Computed values

According to hybrid DFT (HSE06), ZnAl2O4 spinel (space group Fd-3m) (-3% biaxial strain in the (110) plane) has a calculated min. direct gap of 6.055 eV.
According to evGW@r2SCAN, Bi3SbO2S4 (space group Cm) has a calculated min. direct gap of 2.269 eV.